1. HgSnPb2Te4 (space group P2/m): PET-MAD-S 1.6 (machine-learned potential) average volume per atom 33 Å³/atom
2. YbCo2 (space group Fd-3m): GGA-PBEsol (remark: doubtful) N(E) within ~0.4 eV of E<sub>F</sub> 2.658 states/eV per atom
3. TaNbW2C3 (space group R3m), N substituting for C (site 3 of 3), 1 in 12: SOGGA (remark: doubtful: it includes the strain energy of another functional's geometry) ΔE<sub>sub</sub> -0.9 eV
4. ScZrP2 (space group R-3m), Hf substituting for Zr, 1 in 7: OFR2 (remark: doubtful: it includes the strain energy of another functional's geometry) ΔE<sub>sub</sub> 0.2 eV
5. tetragonal TaAu<sub>4</sub> (space group #139), (110) face, thickness t = 4.1 Å: HSE (remark: doubtful) N(E) within ~0.2 eV of E<sub>F</sub> 0.523 states/eV per atom
6. cubic TiCr<sub>2</sub> (space group #227), chromium-site yttrium, 1/16 substitution: optB88-vdW N(E) within ~0.4 eV of E<sub>F</sub> 0.909 states/eV per atom
7. Lu2TiO5 (space group Cmcm), (001) surface, 5.1 Å film: SCAN+rVV10 (remark: doubtful: it includes the strain energy of another functional's geometry) surface energy σ 1.8 J/m2
8. tetragonal CaRuCuSi<sub>2</sub> (space group #119), (100) face, thickness t = 11.9 Å: HSE work function 4.0 eV